{"compound": "triclinic C₂₃H₁₁F₅O₂S₂", "space_group": "No. 2", "method": "LDA", "remark": "doubtful: it includes the strain energy of another functional's geometry", "formation enthalpy [eV/atom]": -0.27}
{"compound": "cubic BaSrHgGe", "space_group": "No. 216", "method": "PBEsol", "formation enthalpy [eV/atom]": -0.57}
{"compound": "monoclinic CaPbHgO₂Cl₂", "space_group": "No. 8", "method": "rSCAN", "remark": "doubtful: it includes the strain energy of another functional's geometry", "formation enthalpy [eV/atom]": -1.73}
{"compound": "rhombohedral LiTaO₂", "space_group": "No. 160", "method": "PBEsol", "formation enthalpy [eV/atom]": -2.47}